- Cl substituting for Al at the Σ3 (112)[1$\bar{1}$0] symmetric tilt grain boundary of L1₂ Al$_3$Sc, solute coverage 0.61 atoms/nm²: RPBE (remark: not checked against measurements) segregation energy from the same sort of site in bulk Al3Sc (negative if bound) (most stable site) -1.22 eV